Calculated properties

| Formula | System | Theory | Remark | Result |
|---|---|---|---|---|
| polar o-phase (Pca21) ZrO2 (011) film with 8 layers of metal ions and vacuum on both sides | polarization along c, NH3 adsorbed on both sides, 1 per side per 38 Å² surface cell | one-shot HSE06 on r²SCAN+rVV10 orbitals and geometries | not checked against measurements; includes the effect of the field from its faces' net charge; it may have no barrier to the lower form; only metastable | surface excess energy per unit area relative to the parent crystal and gaseous NH3 at 0 K, averaged over both sides 1.112 J m-2; excess energy over the bulk monoclinic (P21/c) polymorph and free NH3 molecules at 0 K 390.5 meV per cation |
| a free-standing (111) film of 2 cation layers cut from polar orthorhombic (Pca21) HfO2 | polar axis c, 1×2 cell, with 1 × (O²⁻ added on the positive face and O²⁻ taken off on the negative face) per 90 Å² cell, faces named by its polarization as cut | one-shot HSE06 on r²SCAN+rVV10 orbitals and geometries | not checked against measurements; the film left that phase as it relaxed, and what it became depends on the search | slab energy in excess of the bulk crystal divided by the total area of both surfaces 1.187 J m-2; E − E(bulk monoclinic P21/c) 903.9 meV per cation; surface charge-pair formation energy E_f with respect to the clean film (per pair, negative when favoured) -0.472 eV |
| unsupported (101) nanosheet comprising 3 cationic layers of m-Hf0.5Zr0.5O2 (P21/c) | alternating Hf and Zr planes, bare surfaces | HSE06 on r²SCAN+rVV10 geometries | not checked against measurements; the film left that phase as it relaxed, and what it became depends on the search | slab energy in excess of the bulk crystal divided by the total area of both surfaces 1.122 J m-2; E − E(bulk monoclinic P21/c) 960.6 meV per cation; absolute difference in E_vac between the top and bottom surfaces 0.06 eV |